| Crystal | Space group | Method | D(EF) [per eV per atom] |
|---|---|---|---|
| tetragonal La2Pt4InGe3 | P-4m2, #115 | DFT-r2SCAN | 0.52 |
| monoclinic FeNi3Ge | C2/c, #15 | DFT-r2SCAN | 0.46 |
| monoclinic Sr2ZnGa2 | C2/m, #12 | DFT-r2SCAN | 0.58 |
| monoclinic Ba6RhPtAg2 | P21/c, #14 | DFT-r2SCAN | 0.70 |
| tetragonal Pd2Pt6Ga | P42/mnm, #136 | DFT-r2SCAN | 0.98 |
| Na2TlCdF8 | Pmmm | DFT-r2SCAN | 0.55 |
| trigonal Zr3Co8Al | P3m1, #156 | DFT-r2SCAN | 0.78 |
| cubic Sr2YPtO6 | Fm-3m, #225 | DFT-r2SCAN | 0.38 |
| tetragonal Cr2Ni9Ga | P4/mmm, #123 | DFT-r2SCAN | 1.01 |
| rhombohedral CrAu4Zn3 | R-3m, #166 | DFT-r2SCAN | 0.28 |
| orthorhombic Co2Al | Cmmm, #65 | DFT-r2SCAN | 0.32 |
| Ca4Ag3Ga | Pmm2 | DFT-r2SCAN | 0.65 |
| tetragonal Sr2AuSn | P4/mmm, #123 | DFT-r2SCAN | 0.46 |
| monoclinic SrAuScS3 | P21/m, #11 | DFT-r2SCAN | 0.021 |
| YPb3 | Pm-3m | DFT-r2SCAN | 0.66 |
| rhombohedral Mn6Fe7 | R-3m, #166 | DFT-r2SCAN | 0.52 |